Computed values

crystal & case & method & remark & result \\
\hline
pristine am-InGaZnO$_{4}$ surface & C atom (in C2H5O; bonded to 2 H, O and C) of reacted Si(OEt)4 (split into C6H15O3Si (on O and Zn) and C2H5O (on Zn)), surface coverage 0.86 nm⁻² & r²SCAN on r²SCAN+rVV10 geometries & one small patch, and a learned potential made the glass; other products may be lower & C Bader charge (ground state) 0.64 e; Bader charge of C with the core hole (hole charge included) -0.57 e; number of electrons gained by the adsorbate on core-hole formation from Bader analysis, which overestimates the charge transfer 0.17 \\
amorphous SiO$_{2}$ after drying, with 1.4 free OH/nm² and exposed, strained Si centers & C atom (in C6H18MoN3; bonded to 3 H and N; one of 6 alike) of reacted Mo(NMe2)4 (split into C6H18MoN3 (on O) and C2H6N (on Si)), surface coverage 0.69 nm⁻² & r²SCAN on r²SCAN+rVV10 geometries & one small patch, and a learned potential made the glass; the surface is metastable, as it has a lower form; other products may be lower & C Bader charge (ground state) 0.36 e; Bader charge of C with the core hole (hole charge included) -0.74 e; number of electrons gained by the adsorbate on core-hole formation from Bader analysis, which overestimates the charge transfer 0.12; peak-to-peak variation of the initial-state carbon 1s shift among like atoms 0.34 eV \\
hydroxylated w-ZnO(0001) with a bridging OH coverage of 5.6 nm⁻² & C atom (in C6H18N3Sn; bonded to 3 H and N; one of 6 alike) of the adsorbed product of the step O-H* + Sn(NMe2)4 → O-Sn(NMe2)3* + HNMe2, surface coverage 0.92 nm⁻² & r²SCAN on r²SCAN+rVV10 geometries & the slab has an unscreened polarization field; the product may have lower forms & C Bader charge (ground state) 0.45 e; Bader charge of C with the core hole (hole charge included) -0.72 e; number of electrons gained by the adsorbate on core-hole formation from Bader analysis, which overestimates the charge transfer 0.19; peak-to-peak variation of the initial-state carbon 1s shift among like atoms 0.47 eV \\
bare (100)-oriented silicon surface with asymmetric dimers in a primitive (2×2) pattern & C atom (bonded to 2 H and 2 C; 2.9 Å above the adsorbate-free surface's top heavy atom) of intact adsorbed BuSH, surface coverage 0.85 nm⁻² & r²SCAN on r²SCAN+rVV10 geometries & - & C Bader charge (ground state) 0.08 e; Bader charge of C with the core hole (hole charge included) -1.08 e; number of electrons gained by the adsorbate on core-hole formation from Bader analysis, which overestimates the charge transfer 0.15 \\